Compound, Space group, Method, Calculated band-gap energy [eV]
TaNbWC3, P-62c, RPBE, 0.00